Computed values

We ran r2SCAN meta-GGA on Fe₃Cu₅ in C2/m and found that its ΔEf is 0.0 eV/atom.

We ran r2SCAN meta-GGA on SrIr5Ge3 in P4/nmm and found that its magnetization M is 0.0 Bohr magnetons per atom.

We ran HSE06 hybrid DFT on RbK5Si6B18 in Cm and found that its calculated Eg is 3.2 eV.

We ran r2SCAN+rVV10 on AlO(NO₃) in Pcca and found that its magnetization M is 0.0 Bohr magnetons per atom.

We ran r2SCAN+rVV10 on Ni4Co3V9C36Cl32 in P1 (remark: the magnetic order is undecided) and found that its highest magnetic moment on any atom is 2.59 μB, its μ0M is 0.12 T and its energy change from FM to the most stable non-FM ordering is -29 meV per magnetic atom.

We ran r2SCAN+U+rVV10 on Cu₂FeAlRh₂O₇ in R3m and found that its modulus of elasticity in shear is 52 GPa and its modulus of elasticity is 144 GPa.

We ran r2SCAN meta-GGA on Sr₂HfZn in I4/mmm and found that its mean atomic volume is 32 Å^3/atom.

When Sc2O3 in Cm is calculated with r2SCAN meta-GGA, the mass per unit volume is 3.58 g/cm³ and the atomization energy per atom is 7.05 eV/atom. When Sc2O3 (Ia-3) is measured, the cohesive energy is 7.07 eV per atom (heats of formation). When Sc2O3 (cubic, Ia-3) is measured, the density is 3.86 g/cm³ (293 K).

When Zr3VPd4Pb4 in P-43m (double counting: fixed, bands: r2scan, kelvin: 600) is calculated with r2SCAN+DMFT at 600 K with a fixed double counting, paramagnetic, the band gap of the paramagnetic state from DMFT is 0.0 eV, the max. long-lived local moment mz (DMFT, PM phase) is 1.84 μB and the largest single-axis instantaneous local moment from dynamical mean-field theory is 2.57 μB.

We ran r2SCAN+U on LiNi5CoO8 in Immm and found that its modulus of elasticity in shear is 89 GPa and its modulus of elasticity is 229 GPa.

When magnesium metasilicate in C2/m is calculated with r2SCAN meta-GGA, the ΔEf is -3.0 eV/atom. When MgSiO3 (enstatite, Pbca) is measured, the formation enthalpy is -1548.9 kJ/mol (298 K).

We ran r2SCAN+rVV10 on AgHg₂BSe₄ in I-4 and found that its magnetization M is 0.0 Bohr magnetons per atom.

We ran HSE06 hybrid DFT on thallium gallium selenide in I4/mcm and found that its calculated Eg is 0.9 eV. When TlGaSe2 (monoclinic, C2/c) is measured, the band gap is 1.95 eV (indirect).

When Pr3Lu3CrSbTe in P-62m is calculated with r2SCAN meta-GGA, the mass per unit volume is 7.93 g/cm³, the E_compound − E_competing phases is 28 meV atom⁻¹ and the electronic density of states at the Fermi level N(EF) is 0.30 per eV per atom.

When barium zirconium borate in R-3c is calculated with r2SCAN+rVV10, the modulus of elasticity in shear is 35 GPa and the modulus of elasticity is 94 GPa.

When CoPd4Zn3 in I4/mmm is calculated with r2SCAN meta-GGA (remark: the magnetic order is undecided), the highest magnetic moment on any atom is 2.10 μB, the μ0M is 0.24 T, the absolute value of the spin polarization at EF is 26 % and the energy change from FM to the most stable non-FM ordering is 2 meV per magnetic atom.

When FeCoNi₂B₂ in Fmm2 is calculated with r2SCAN meta-GGA, the mass per unit volume is 8.02 g/cm³, the atomization energy per atom is 5.40 eV/atom and the electronic density of states at the Fermi level N(EF) is 0.576 per eV per atom.

We ran r2SCAN+rVV10 on NiSi₂S₅ in Cmcm and found that its mass per unit volume is 2.85 g/cm³, its E_compound − E_competing phases is 57 meV atom⁻¹ and its atomization energy per atom is 4.38 eV/atom.

We ran r2SCAN meta-GGA on Cr3Co27Pt10 in P-6m2 and found that its mass per unit volume is 12.58 g/cm³, its E_compound − E_competing phases is 59 meV atom⁻¹, its atomization energy per atom is 4.97 eV/atom and its electronic density of states at the Fermi level N(EF) is 0.51 per eV per atom.

When tetradymite (Bi2Te2S) in R-3m is calculated with r2SCAN+D4, the bulk modulus is 27 GPa.

When Sc₂Si₂N₄Se in Pbca is calculated with r2SCAN+rVV10, the ΔEf is -1.6 eV/atom.

We ran r2SCAN meta-GGA on Ti₄Nb₂Mn₆In in R-3m and found that its mean atomic volume is 16 Å^3/atom.

When MoNi2ZnP3 in Pm is calculated with r2SCAN+rVV10, the ΔEf is -0.4 eV/atom.

We ran r2SCAN meta-GGA on NdInSiO₅ in C2/c (non-spin-polarized) and found that its ΔEf is -2.9 eV/atom.